Simulation summary

IrGe/GaP(110) stack
functional: r2SCAN with HSE06 band edges
remark: this method failed a lab check: a barrier's change between two contacts on one III–V crystal; this method failed a lab check: a barrier's change between two nitrides or other such compounds on Si or Ge
Schottky barrier Φn: 1.38 eV
Schottky barrier Φp: 0.852 eV

YB12(111) (Fm-3m)/Mg2Ge(111) (Fm-3m) interface
functional: r2SCAN+rVV10 with HSE06 band edges
remark: this method failed a lab check: a barrier's change between two metals on one substrate
Schottky barrier Φn: 0.385 eV
Schottky barrier Φp: 0.0359 eV

Mo(100) (Im-3m)/WSi2(001) (I4/mmm), lattice match 2
functional: r2SCAN+rVV10
W_sep: 5.74 J m-2
minimum interfacial distance: 2.67 Å
contact potential difference (CPD): -0.690 eV

film of LiF(100) (Fm-3m) on LiCoO2(0001) (R-3m), lattice match 2
functional: r2SCAN+rVV10 with HSE06 band edges
valence band offset (LiF relative to LiCoO2): -3.65 eV
conduction band offset (LiF relative to LiCoO2): 3.94 eV
experimental value: the interface of LiF with LiCoO2: valence band offset 4.5 eV (in size, film, LiF thermally evaporated on LiCoO2, XPS core levels)

P6/mmm LaCu2(10-11) on Pm-3m SrTiO3(100)
functional: r2SCAN+rVV10 with HSE06 band edges
remark: this method failed a lab check: a barrier's change between two metals on one substrate
Schottky barrier Φn: 0.126 eV
Schottky barrier Φp: 3.21 eV

BiOCl(001) (P4/nmm)/NaInS2(10-14) (R-3m)
functional: r2SCAN+rVV10
W_sep: 0.462 J m-2
minimum interfacial distance: 2.74 Å
dipole-induced potential shift at the interface: 0.179 eV

Ti3AlC2(0001) (P63/mmc)/SrS(100) (Fm-3m)
functional: r2SCAN+rVV10
minimum interfacial distance: 2.56 Å
dipole-induced potential shift at the interface: 2.87 eV

F-43m CuI(110) on R-3m KDyS2(10-14)
functional: r2SCAN+rVV10 with HSE06 band edges
remark: 4f levels left out
valence band offset (CuI relative to KDyS2): 1.44 eV
conduction band offset (CuI relative to KDyS2): 0.838 eV

ZrTe2(0001) (P-3m1)/CdCl2(0001) (R-3m)
functional: r2SCAN+rVV10
minimum interfacial distance: 3.91 Å
dipole-induced potential shift at the interface: 0.0615 eV

film of Sr2ZnN2(110) (I4/mmm) on CaZn2P2(0001) (P-3m1)
functional: r2SCAN+rVV10 with HSE06 band edges
valence band offset (Sr2ZnN2 relative to CaZn2P2): -1.24 eV
conduction band offset (Sr2ZnN2 relative to CaZn2P2): -1.12 eV

MnFeCoRh in F-43m
functional: r²SCAN
ρ_calc: 8.88 g/cm³
decomposition energy (negative if stable): 62 meV per atom
cohesion energy: 4.77 eV/atom
total density of states (TDOS) at EF: 0.25 per eV per atom

film of SiO2(100) (P41212) on ZrO2(100) (P42/nmc), lattice match 2
functional: r2SCAN+rVV10 with HSE06 band edges
valence band offset (SiO2 relative to ZrO2): -0.0816 eV
conduction band offset (SiO2 relative to ZrO2): 1.78 eV